Computed values

Formula & Symmetry & Method & Remark & m_e* [m₀] \\
\hline
As4HgIn4Se & R3m & hybrid DFT (HSE06) & doubtful: the gap is so narrow that the bands may be inverted & 0.02 \\
ordered Ba0.75Sr0.25HN & Imm2 & TASK & doubtful & 0.57 \\
CdCl3Cs2I & I4mm & DFT (LDA) & - & 0.45 \\
Ba2MgSeO6 & Fm-3m & GAM & - & 0.27 \\
Te2P2S & R-3m & rVV10 & - & 0.09 \\
ordered Cd0.25Mg0.75O & Cmmm & DFT (LDA) & - & 0.29 \\
ordered MgSn0.5Ge0.5O3 & C2/m & r2SCAN-L & - & 0.28 \\
In2Al3Sb5 & Imm2 & DFT (r2SCAN) & - & 0.07 \\
Ag2BGaSSe3 & P1 & DFT-PBEsol & - & 0.13 \\
Zn4SeTe3 & R3m & DFT-PBEsol & - & 0.09 \\
Fr2Li2Hg2TeSe3 & C2 & DFT (r2SCAN) & - & 0.15 \\
Al6AsP5 & C222 & DFT-PBEsol & - & 0.31 \\
AsBeNa & P-6m2 & DFT (r2SCAN) & doubtful & 0.39 \\
Hf2HgI2Br2 & C2/m & HISS & doubtful & 0.56 \\
CdZn2Te3 & Cc & DFT (r2SCAN) & - & 0.10 \\
RbSbTe2 & R-3m & DFT-PBEsol & - & 0.13 \\